Calculated properties

Compound  Case  Functional  Remark  Result
a-InGaZnO4 cooled at a rate of 270 × 10¹² K/s  In atom (bonded to 6 O; 3.46 Å from the defect) at an O vacancy holding one H (charge -1; as H on metal; the missing O was bonded to 2 In and 1 Ga; nearest metals In at 1.8 Å, Ga at 2.1 Å, In at 2.4 Å, In at 3.5 Å and Ga at 3.5 Å)  LAK on r2SCAN geometries  such values missed their lab check, which had only other elements; a learned potential made the glass; it may ionize in a larger cell; metals trap two of the electrons, and in HSE06 such forms are almost never as stable as charge +1; the sign means little, as η is near 1  ¹¹⁵In nuclear quadrupole coupling constant (C_Q) -196 MHz
amorphous In-Ga mixed oxide with a molar In-to-Ga ratio of 1:1  In atom (neighbours O at 2.09, 2.10, 2.19 and 2.19 Å; H at 1.79 Å; nearest metal In at 3.25 Å; 1.79 Å from the defect) at an O vacancy holding one H (charge -1; as H on metal; the missing O was bonded to 3 In; nearest metals In at 1.7 Å, In at 1.9 Å, In at 2.4 Å, Ga at 3.4 Å and In at 3.4 Å)  HSE06 on r2SCAN geometries  such values missed their lab check, which had only other elements; a learned potential made the glass; metals trap two of the electrons, and in HSE06 such forms are almost never as stable as charge +1  ¹¹⁵In nuclear quadrupole coupling constant (C_Q) -281 MHz; asymmetry ηQ of the quadrupole coupling tensor 0.46
amorphous In-Ga mixed oxide with a molar In-to-Ga ratio of 3:1  In atom (bonded to 6 O; 3.57 Å from the defect) at interstitial H (charge -1; as a hydroxyl; nearest metals In at 2.6 Å, Ga at 2.6 Å, In at 2.8 Å, In at 2.8 Å and In at 3.1 Å)  HSE06 on r2SCAN geometries  such values missed their lab check, which had only other elements; a learned potential made the glass; it may ionize in a larger cell; metals trap two of the electrons, and in HSE06 such forms are almost never as stable as charge +1; includes a lasting rearrangement of the glass  ¹¹⁵In nuclear quadrupole coupling constant (C_Q) -116 MHz
amorphous In-Ga-Zn oxide (In:Ga:Zn = 5:1:3)  In atom (bonded to 6 O at 2.12 to 2.21 Å), defect-free, quenched sample 1  r2SCAN with semicore states  such values missed their lab check, which had only other elements; a learned potential made the glass  ¹¹⁵In nuclear quadrupole coupling constant (C_Q) -192 MHz
amorphous In-Zn mixed oxide with a molar In-to-Zn ratio of 2:1  In atom (bonded to 6 O; 2.59 Å from the defect) at interstitial H (charge -1; as a hydroxyl; nearest metals Zn at 2.5 Å, Zn at 2.6 Å, In at 2.6 Å, In at 2.6 Å and In at 2.8 Å)  r2SCAN  such values missed their lab check, which had only other elements; a learned potential made the glass; it may ionize in a larger cell; metals trap two of the electrons, and in HSE06 such forms are almost never as stable as charge +1; includes a lasting rearrangement of the glass  ¹¹⁵In nuclear quadrupole coupling constant (C_Q) -317 MHz; asymmetry ηQ of the quadrupole coupling tensor 0.61
amorphous In-Ga-Zn oxide (In:Ga:Zn = 2:1:1)  In atom (bonded to 6 O; 3.39 Å from the defect) at interstitial H (charge -1; as H on metal; nearest metals In at 1.8 Å, In at 1.9 Å, Ga at 2.8 Å, In at 3.4 Å and Ga at 3.5 Å)  r2SCAN  such values missed their lab check, which had only other elements; a learned potential made the glass; usually not the lowest form at this charge  ¹¹⁵In nuclear quadrupole coupling constant (C_Q) 220 MHz; asymmetry ηQ of the quadrupole coupling tensor 0.58
amorphous In-Ga-Zn-O (In:Ga:Zn = 3:1:1)  In atom (bonded to 5 O at 2.07 to 2.51 Å), melt-quench model no. 3, without defects  r2SCAN  such values missed their lab check, which had only other elements; a learned potential made the glass  ¹¹⁵In nuclear quadrupole coupling constant (C_Q) 219 MHz; asymmetry ηQ of the quadrupole coupling tensor 0.41
amorphous In-Ga-Zn-O (In:Ga:Zn = 4:2:3)  In atom (bonded to 6 O at 2.10 to 2.38 Å), melt-quench model no. 4, without defects  LAK on r2SCAN geometries  such values missed their lab check, which had only other elements; a learned potential made the glass  ¹¹⁵In nuclear quadrupole coupling constant (C_Q) -163 MHz